Simulation summary

[MACE-MPA-0 (machine-learned potential)] LaScN2 [P4/mmm]: lowest optical phonon at the zone centre (negative if imaginary) = -339.2 cm⁻¹